With PBEsol+SOC, we obtain for Al$_{5}$NAs$_{2}$Sb$_{2}$ [Cm] (at a pressure of 1 GPa) a mean density of states in a window of roughly ±0.2 eV centred on E$_{F}$ of 0.080 states/eV per atom.

With HSE06, we obtain for BaBi$_{2}$Al$_{2}$O$_{7}$ [R32] (-2% [0001] uniaxial strain) a volume of 17.6 Å^3/atom.